1. amorphous indium gallium zinc oxide with an atomic ratio of In:Ga:Zn = 5:1:6, In atom (bonded to 6 O at 2.11 to 2.36 Å), sample 7, generated by quenching, no defect introduced: r²SCAN (remark: such values missed their lab check, which had only other elements; a learned potential made the glass; the sign means little, as η is near 1) ¹¹⁵In quadrupole coupling C_Q (eQV_zz/h) 169 MHz, electric field gradient asymmetry parameter 0.90
2. amorphous indium-gallium oxide (1:2 In:Ga), In atom (bonded to 5 O; 3.80 Å from the defect) at interstitial H (charge -1; as H on metal; nearest metals Ga at 1.5 Å, Ga at 2.8 Å, Ga at 3.0 Å, Ga at 3.3 Å and In at 3.4 Å): LAK on r²SCAN geometries (remark: such values missed their lab check, which had only other elements; a learned potential made the glass; usually not the lowest form at this charge) ¹¹⁵In quadrupole coupling C_Q (eQV_zz/h) -239 MHz
3. amorphous In-Ga oxide (In:Ga = 1:1), In atom (bonded to 5 O; 2.76 Å from the defect) at interstitial H (charge -1; as a hydroxyl; nearest metals In at 2.5 Å, In at 2.5 Å, In at 2.6 Å, In at 2.8 Å and Ga at 3.0 Å): r²SCAN (remark: such values missed their lab check, which had only other elements; a learned potential made the glass; metals trap two of the electrons, and in HSE06 such forms are almost never as stable as charge +1; includes a lasting rearrangement of the glass; the sign means little, as η is near 1) ¹¹⁵In quadrupole coupling C_Q (eQV_zz/h) -154 MHz, electric field gradient asymmetry parameter 0.99
4. amorphous In-Zn oxide (In:Zn = 5:1), In atom (bonded to 5 O and 1 H; to 5 O without the defect; 1.90 Å from the defect) at interstitial H (charge -1; as H on metal; nearest metals In at 1.8 Å, In at 1.9 Å, Zn at 2.2 Å, Zn at 3.5 Å and In at 3.5 Å): LAK on r²SCAN geometries (remark: such values missed their lab check, which had only other elements; a learned potential made the glass; usually not the lowest form at this charge) ¹¹⁵In quadrupole coupling C_Q (eQV_zz/h) -212 MHz
5. amorphous indium gallium zinc oxide with an atomic ratio of In:Ga:Zn = 10:1:1, In atom (bonded to 6 O; 3.85 Å from the defect) (the lower in coupling of 2 such) at an O vacancy (charge +2; the missing O was bonded to 2 In and 1 Zn; nearest metals Zn at 1.7 Å, In at 2.5 Å, In at 2.6 Å, In at 3.4 Å and In at 3.5 Å): HSE06 on r²SCAN geometries (remark: such values missed their lab check, which had only other elements; a learned potential made the glass; the sign means little, as η is near 1) ¹¹⁵In quadrupole coupling C_Q (eQV_zz/h) 136 MHz
6. amorphous InGaZnO4 of low density (5.53 g/cm³), In atom (bonded to 5 O; to 6 O without the defect; 2.61 Å from the defect) at an O vacancy (charge 0; the missing O was bonded to 2 In and 2 Ga; nearest metals Ga at 1.8 Å, In at 1.9 Å, Ga at 2.4 Å, In at 2.6 Å and Ga at 3.4 Å): r²SCAN (remark: such values missed their lab check, which had only other elements; a learned potential made the glass; the sign means little, as η is near 1) ¹¹⁵In quadrupole coupling C_Q (eQV_zz/h) 187 MHz, electric field gradient asymmetry parameter 0.99
7. amorphous In2O3, In atom (bonded to 5 O; 3.86 Å from the defect) at an O vacancy holding one H (charge +1; as H on metal; the missing O was bonded to 4 In; nearest metals In at 2.2 Å, In at 2.3 Å, In at 2.3 Å, In at 2.6 Å and In at 3.9 Å): r²SCAN (remark: such values missed their lab check, which had only other elements; a learned potential made the glass) ¹¹⁵In quadrupole coupling C_Q (eQV_zz/h) -195 MHz, electric field gradient asymmetry parameter 0.45
8. amorphous In-Ga-Zn oxide (In:Ga:Zn = 2:1:3), In atom (bonded to 6 O; 3.60 Å from the defect) at an O vacancy holding one H (charge -1; as H on metal; the missing O was bonded to 2 In and 2 Zn; nearest metals Zn at 1.5 Å, In at 1.7 Å, Zn at 2.1 Å, In at 2.5 Å and In at 3.5 Å): HSE06 on r²SCAN geometries (remark: such values missed their lab check, which had only other elements; a learned potential made the glass; it may ionize in a larger cell; metals trap two of the electrons, and in HSE06 such forms are almost never as stable as charge +1) ¹¹⁵In quadrupole coupling C_Q (eQV_zz/h) 176 MHz
9. amorphous indium-zinc oxide (2:1 In:Zn), In atom (bonded to 4 O at 2.04 to 2.09 Å), sample 7, generated by quenching, no defect introduced: HSE06 on r²SCAN geometries (remark: such values missed their lab check, which had only other elements; a learned potential made the glass) ¹¹⁵In quadrupole coupling C_Q (eQV_zz/h) 125 MHz
10. amorphous indium-zinc oxide (1:2 In:Zn), In atom (bonded to 5 O at 2.05 to 2.23 Å), sample 4, generated by quenching, no defect introduced: HSE06 on r²SCAN geometries (remark: such values missed their lab check, which had only other elements; a learned potential made the glass; the sign means little, as η is near 1) ¹¹⁵In quadrupole coupling C_Q (eQV_zz/h) -247 MHz
11. amorphous In-Ga oxide (In:Ga = 3:1), In atom (bonded to 6 O at 2.08 to 2.31 Å), defect-free, quenched sample 5: r²SCAN (remark: such values missed their lab check, which had only other elements; a learned potential made the glass) ¹¹⁵In quadrupole coupling C_Q (eQV_zz/h) -114 MHz, electric field gradient asymmetry parameter 0.76
12. amorphous indium gallium zinc oxide with an atomic ratio of In:Ga:Zn = 3:1:1, In atom (bonded to 5 O; 2.67 Å from the defect) at an O vacancy holding two H (charge +2; as one H on metal and a hydroxyl; the missing O was bonded to 1 In and 2 Ga; nearest metals Ga at 1.9 Å, Ga at 2.2 Å, In at 2.8 Å, In at 3.4 Å and In at 3.5 Å): HSE06 on r²SCAN geometries (remark: such values missed their lab check, which had only other elements; a learned potential made the glass) ¹¹⁵In quadrupole coupling C_Q (eQV_zz/h) -290 MHz
13. amorphous indium gallium zinc oxide with an atomic ratio of In:Ga:Zn = 3:2:1, In atom (bonded to 5 O at 2.07 to 2.19 Å) (the higher in coupling of 2 such), sample 6, generated by quenching, no defect introduced: HSE06 on r²SCAN geometries (remark: such values missed their lab check, which had only other elements; a learned potential made the glass) ¹¹⁵In quadrupole coupling C_Q (eQV_zz/h) 171 MHz
14. amorphous indium gallium zinc oxide with an atomic ratio of In:Ga:Zn = 2:3:1, In atom (bonded to 6 O at 2.14 to 2.21 Å), sample 7, generated by quenching, no defect introduced: r²SCAN (remark: such values missed their lab check, which had only other elements; a learned potential made the glass) ¹¹⁵In quadrupole coupling C_Q (eQV_zz/h) 90 MHz, electric field gradient asymmetry parameter 0.66
15. amorphous In-Ga-Zn oxide (In:Ga:Zn = 1:1:2), In atom (bonded to 6 O; 2.82 Å from the defect) at interstitial H (charge -1; as a hydroxyl; nearest metals Ga at 2.3 Å, Ga at 2.4 Å, In at 2.8 Å, In at 2.8 Å and Zn at 2.9 Å): HSE06 on r²SCAN geometries (remark: such values missed their lab check, which had only other elements; a learned potential made the glass; it may ionize in a larger cell; metals trap two of the electrons, and in HSE06 such forms are almost never as stable as charge +1; includes a lasting rearrangement of the glass) ¹¹⁵In quadrupole coupling C_Q (eQV_zz/h) -88 MHz
16. amorphous indium gallium zinc oxide with an atomic ratio of In:Ga:Zn = 4:1:1, In atom (bonded to 5 O at 2.12 to 2.22 Å), sample 7, generated by quenching, no defect introduced: r²SCAN (remark: such values missed their lab check, which had only other elements; a learned potential made the glass) ¹¹⁵In quadrupole coupling C_Q (eQV_zz/h) 121 MHz, electric field gradient asymmetry parameter 0.73